Simulation summary

- Sr₂IrSi(100) (Pnma, no. 62): r2SCAN meta-GGA WF 1.89 eV
- MgHg₄Te₅ (I-4m2, no. 119): the study of doping limits (r2SCAN+rVV10, against HSE06's band edges) E_CBM − E_pin for n-type doping -0.423 eV, p-type doping limit relative to the valence band maximum -0.13 eV
- SrNb₂O₄ (Pbcm, no. 57): r2SCAN meta-GGA surface V_O formation energy 5.46 eV
- Y₂InSn₃(151) (Cmmm, no. 65): r2SCAN meta-GGA surface energy γ 0.73 J m⁻²
- Cd2ZnSe3 (Cmc21): r2SCAN meta-GGA clamped-ion permittivity ε∞ computed with the r2SCAN functional 6.40
- Al2Te4O11 (P21), no spin: r2SCANh theoretical electronic band gap 4.01 eV
- HgXe₇I₈F₅₆(021) (C2/m, no. 12): r2SCAN+rVV10 surface energy γ 0.20 J m⁻²
- Pr₄ZnSi₃ (Pmm2, no. 25): r2SCAN meta-GGA (remark: 4f moments left out; the magnetic order is undecided) net spin moment 0.20 μ_B/atom